TiZrCN [#123], point defect Pb_Ti, 1 in 8 | r²SCAN+rVV10 | mean density of states in a window of roughly ±0.4 eV centred on EF: 0.304 states/eV per atom
CSi5 [P3m1], neutral Si vacancy (site 2 of 5), 24-atom cell | PBEsol (remark: doubtful) | mean density of states in a window of roughly ±0.4 eV centred on EF: 0.238 states/eV per atom
Ba₃N [#193], point defect Ca_Ba, 16.7% Ca | rSCAN (remark: doubtful) | mean density of states in a window of roughly ±0.4 eV centred on EF: 0.772 states/eV per atom
TiGa₃ [#221], point defect V_Ti[0], 32-atom cell | PBEsol | mean density of states in a window of roughly ±0.4 eV centred on EF: 0.452 states/eV per atom
ScTaPt₂Ga₂ [#26], point defect V_Pt[0] (4-fold site), 24-atom cell | PBEsol | mean density of states in a window of roughly ±0.4 eV centred on EF: 0.578 states/eV per atom
CaZn₂AsSb [#156], point defect V_Zn[0] (4-fold site), 30-atom cell | WC | mean density of states in a window of roughly ±0.4 eV centred on EF: 0.168 states/eV per atom
Ti₂SiGe [#12], point defect Si_Ti[0], 28-atom cell | LDA | mean density of states in a window of roughly ±0.4 eV centred on EF: 0.623 states/eV per atom
HfZr₂N₃ [#164] | BLYP | mean density of states in a window of roughly ±0.4 eV centred on EF: 0.330 states/eV per atom
Li₄Mg₃Cd [#166] | PBEsol | mean density of states in a window of roughly ±0.4 eV centred on EF: 0.368 states/eV per atom
TaWSi₄ [#2] | AM05 | mean density of states in a window of roughly ±0.4 eV centred on EF: 0.241 states/eV per atom
B2 AuZn | PBE | mean density of states in a window of roughly ±0.4 eV centred on EF: 0.241 states/eV per atom | polarization-averaged intraband plasma energy: 9.305 eV | orientation-averaged ρλ product: 8.443 10⁻¹⁶ Ω m²
HfZr2AlC4 [Pmmm] | LAK | mean density of states in a window of roughly ±0.4 eV centred on EF: 0.360 states/eV per atom
LaNiZn [#157], point defect Fe_Ni (6-fold site), 1 in 9 | PBEsol | mean density of states in a window of roughly ±0.4 eV centred on EF: 0.717 states/eV per atom | spin polarisation near the Fermi level: -5.43 % | net spin magnetic moment per cell: 1.41 Bohr magnetons | max. atomic spin moment ms: 1.865 Bohr magnetons
Si₅C₃Ge₂ [#156], point defect Si_C[0] (site 2 of 3), 30-atom cell | AM05 | mean density of states in a window of roughly ±0.4 eV centred on EF: 0.231 states/eV per atom
CdFeO₂ [#98] | PBE+U | mean density of states in a window of roughly ±0.4 eV centred on EF: 0.105 states/eV per atom | spin polarisation near the Fermi level: 60.48 % | max. atomic spin moment ms: 3.752 Bohr magnetons
Sn₄C₃Ge [#160] | PBE | mean density of states in a window of roughly ±0.4 eV centred on EF: 0.181 states/eV per atom
Hg2STe [R3m], Sb substituting for Te, 1 in 7 | r2SCAN | mean density of states in a window of roughly ±0.4 eV centred on EF: 0.169 states/eV per atom
InAlNSb [R3m], neutral In vacancy, 28-atom cell | r2SCAN | mean density of states in a window of roughly ±0.4 eV centred on EF: 0.180 states/eV per atom
MgRuN₂ [#160], point defect V_N[0] (next to 1 Mg and 3 Ru), 28-atom cell | PBE | mean density of states in a window of roughly ±0.4 eV centred on EF: 0.498 states/eV per atom
Ti₃VO₈ [#12], point defect Vac_O[0] (site 1 of 3), 36-atom cell | PBE (remark: doubtful) | mean density of states in a window of roughly ±0.4 eV centred on EF: 0.350 states/eV per atom | spin polarisation near the Fermi level: 82.39 %
NbMo₃Se₈ [#187] | PBE+D3(BJ) | mean density of states in a window of roughly ±0.4 eV centred on EF: 0.222 states/eV per atom
WMo3N4 [Fmm2], O substituting for N (next to 5 Mo and 1 W), 1 in 12 | PBEsol | mean density of states in a window of roughly ±0.4 eV centred on EF: 0.534 states/eV per atom
Ti2CN [P4/mmm], Si substituting for C, 1 in 8 | vdW-DF2 | mean density of states in a window of roughly ±0.4 eV centred on EF: 0.344 states/eV per atom
L10 VIr, point defect Vac_Ir[0], under +0.75% of biaxial strain in the (001) plane, 32-atom cell | optB88-vdW | mean density of states in a window of roughly ±0.4 eV centred on EF: 1.080 states/eV per atom
ThSiS [#139], point defect Al_Si, 1 in 10 | r²SCAN+SOC (remark: doubtful) | mean density of states in a window of roughly ±0.4 eV centred on EF: 0.225 states/eV per atom
bct elemental tin [#139], (100) surface, 9.9 Å film | PBEsol | mean density of states in a window of roughly ±0.4 eV centred on EF: 0.563 states/eV per atom
NbWSe3Te [Pm], P substituting for Se (site 4 of 6), 8.33% P | r²SCAN+rVV10 | mean density of states in a window of roughly ±0.4 eV centred on EF: 0.384 states/eV per atom
Sn₃Ge₃Si₄ [#160], point defect P_Si (site 1 of 4), 8.33% P | PBEsol (remark: doubtful) | mean density of states in a window of roughly ±0.4 eV centred on EF: 0.161 states/eV per atom
cubic perovskite sodium metaantimonate | PBE | mean density of states in a window of roughly ±0.4 eV centred on EF: 0.053 states/eV per atom
Ta2Nb4CN2 [C2] | WC | mean density of states in a window of roughly ±0.4 eV centred on EF: 0.355 states/eV per atom
Mo2Ta2CN3 [P3m1] | PBE | mean density of states in a window of roughly ±0.4 eV centred on EF: 0.317 states/eV per atom
PtSSe [#12], point defect Sb_Pt (next to 2 S and 4 Se), 12.5% Sb | PBE (remark: doubtful) | mean density of states in a window of roughly ±0.4 eV centred on EF: 0.239 states/eV per atom